DFT results

m-zirconia, substitutional Ta impurity at the Zr site next to a substitutional Ca impurity at the Zr site (TaZr–CaZr), charge 0, spin 1/2, about C1 symmetry, nucleus: Zr with 7 O at 2.04 to 2.27 Å, 2.13 Å from the atom with the most spin
functional: hybrid DFT (HSE06)
remark: this charge is never the stable one; the isotropic part is numerically unsure by about 3 MHz; the isotropic part lacks core polarization
A(⁹¹Zr) principal value (smallest in magnitude): 11.0 MHz
⁹¹Zr principal hyperfine coupling constant of intermediate magnitude: 11.6 MHz
largest-magnitude principal value of the ⁹¹Zr hyperfine tensor: 13.1 MHz